Simulation summary

N on O's site next to Nb on Hf's site in monoclinic HfO2 in P21/c (charge +1, spin 1/2, on the O site with 3 Hf at a mean 2.08 Å, about C1 symmetry, nucleus: N with 1 Nb at 2.01 Å and 2 Hf at 2.17 to 2.23 Å, part of the defect and with the most spin) was studied in r²SCAN on HSE06 geometries (remark: this charge is never the stable one; in a test radical the isotropic part was over 25% off the all-electron value), where its ¹⁴N isotropic hyperfine coupling constant equals 42.6 MHz and its ¹⁴N dipolar HFCC A_dip (A∥ = A_iso + 2A_dip) equals 35.8 MHz.

Within r²SCAN on HSE06 geometries, a pair made of substitutional Mg on the Ga site and substitutional Zn on the Ga site in wurtzite GaN (charge -1, spin 1/2, about C1 symmetry, nucleus: N with 2 Ga at 1.92 to 1.93 Å, 1 Zn at 2.06 Å and 1 Mg at 2.10 Å, with the most spin) (remark: in a test radical the isotropic part was over 25% off the all-electron value) is found to have a ¹⁴N isotropic hyperfine coupling constant of 30.2 MHz and a ¹⁴N dipolar HFCC A_dip (A∥ = A_iso + 2A_dip) of 22.8 MHz.

A pair made of substitutional O on the N site and substitutional O on the N site in h-BN (at the measured lattice, charge +1, spin 1/2, about Cs symmetry, nucleus: N with 3 B at 1.45 Å, 3.88 Å from the atom with the most spin, mean of 2 alike) was studied in r²SCAN on HSE06 geometries (remark: in a test radical the isotropic part was over 25% off the all-electron value), where its ¹⁴N isotropic hyperfine coupling constant equals 0.84 MHz and its ¹⁴N dipolar HFCC A_dip (A∥ = A_iso + 2A_dip) equals 0.20 MHz.

C on Si's site next to Hf on Si's site in beta-Si3N4 in P63/m (charge -3, spin 1/2, about C1 symmetry, nucleus: N with 1 C at 1.38 Å, 1 Si at 1.70 Å and 1 Hf at 2.03 Å, 1.38 Å from the atom with the most spin) was studied in PBEsol on HSE06 geometries, where its ¹⁴N isotropic hyperfine coupling constant equals -2.42 MHz, its ¹⁴N dipolar HFCC A_dip (A∥ = A_iso + 2A_dip) equals 5.07 MHz, its e²Qq/h (¹⁴N) equals 1.93 MHz and its N↑ − N↓ in the atom's Voronoi cell equals 0.131 electrons.

Within r²SCAN on HSE06 geometries, substitutional Tc on the Al site in wurtzite AlN in P6_3mc (charge -2, spin 2, about Cs symmetry, nucleus: N with 4 Al at 1.87 to 1.91 Å, 3.4 Å from the atom with the most spin, mean of 2 alike) (remark: in a test radical the isotropic part was over 25% off the all-electron value) is found to have a ¹⁴N isotropic hyperfine coupling constant of 3.09 MHz and a ¹⁴N dipolar HFCC A_dip (A∥ = A_iso + 2A_dip) of 0.40 MHz.

A pair made of substitutional N on the As site and substitutional Sn on the Ga site in zinc-blende GaAs (charge 0, spin 1/2, about C3v symmetry, nucleus: N with 3 Ga at 2.03 Å and 1 Sn at 2.37 Å, part of the defect and with the most spin) was studied in DFT-HSE06, where its ¹⁴N isotropic hyperfine coupling constant equals 121 MHz, its ¹⁴N dipolar HFCC A_dip (A∥ = A_iso + 2A_dip) equals 8.22 MHz, its e²Qq/h (¹⁴N) equals -0.46 MHz, its asymmetry of the EFG tensor equals 0.00, its N↑ − N↓ in the atom's Voronoi cell equals 0.206 electrons and its s-orbital spin population in the atom's PAW sphere equals 0.039 electrons.

Within DFT-HSE06, a pair made of substitutional Al on the La site and substitutional N on the O site in hexagonal La2O3 in P-3m1 (charge +2, spin 1/2, on the O site with 4 La at a mean 2.39 Å, about C1 symmetry, nucleus: N with 1 O at 1.37 Å, 1 Al at 1.94 Å and 2 La at 2.65 to 2.88 Å, part of the defect and with the most spin) is found to have a ¹⁴N isotropic hyperfine coupling constant of 26.9 MHz, a ¹⁴N dipolar HFCC A_dip (A∥ = A_iso + 2A_dip) of 34.2 MHz, an e²Qq/h (¹⁴N) of -6.17 MHz, an asymmetry of the EFG tensor of 0.55, a N↑ − N↓ in the atom's Voronoi cell of 0.679 electrons and a s-orbital spin population in the atom's PAW sphere of 0.018 electrons.

Substitutional Co on the Si site in Si2N2O in Cmc2_1 (charge 0, spin 5/2, about C1 symmetry, nucleus: N with 2 Si at 1.71 to 1.72 Å and 1 Co at 1.84 Å, 1.84 Å from the atom with the most spin) was studied in DFT-HSE06, where its ¹⁴N isotropic hyperfine coupling constant equals 10.0 MHz, its ¹⁴N dipolar HFCC A_dip (A∥ = A_iso + 2A_dip) equals -2.12 MHz, its N↑ − N↓ in the atom's Voronoi cell equals 0.424 electrons, its s-orbital spin population in the atom's PAW sphere equals 0.021 electrons and its p contribution to the site's PAW-sphere spin magnetisation equals 0.282 electrons.